Calculated properties

| formula | symmetry | system | experiment | theory | result |
|---|---|---|---|---|---|
| Zr2TaNbSi4 | P2/m | - | - | DFT-PBEsol | D(E) averaged from about 0.2 eV below to about 0.2 eV above EF 0.584 states/eV per atom |
| TiZrHf2O8 | Cm | under an applied pressure of 8 GPa | - | DFT-PBEsol | volume per atom 13 Å³ per atom |
| t-hafnium oxide | - | - | HfO2 (phase not stated): electronic permittivity 4 (refractive index squared) | DFT (LDA) | ε∞ (isotropic average) 5.073 |
| nordenskiöldine (CaB2SnO6) | - | - | - | DFT-PBE | ΔHf -2.4 eV per atom |